PBE+D3(BJ) predicts that ordered Hf0.5Zr0.5S2 in P-3m1 (+1.2% equibiaxial strain in (0001)) has a harmonic mean of the directional hole effective masses of 0.665 mₑ, an E_strain of 2.998 meV atom⁻¹ and a direction-averaged in-plane stress σ_ip (positive for tension) of 1.906 GPa.